Simulation summary

K3ClI2 (P-3m1), -1.2% biaxial strain in the (11-20) plane; GGA-PBEsol; static dielectric constant: 5.5